{"compound": "tetragonal Mg4RhNi", "space_group": "P4/mmm, no. 123", "method": "DFT-r2SCAN", "polarization-averaged intraband plasma energy [eV]": 5.251, "in-plane Drude plasma frequency [eV]": 4.943, "Drude plasma frequency for light polarized along c [eV]": 5.818, "bulk resistivity × MFP, directional mean [10⁻¹⁶ Ω m²]": 12.72, "basal-plane ρλ [10⁻¹⁶ Ω m²]": 12.87, "ρλ product along [001] [10⁻¹⁶ Ω m²]": 12.44}
{"compound": "cubic SrIn5", "space_group": "F-43m, no. 216", "method": "DFT-r2SCAN", "polarization-averaged intraband plasma energy [eV]": 6.292, "bulk resistivity × MFP, directional mean [10⁻¹⁶ Ω m²]": 11.07}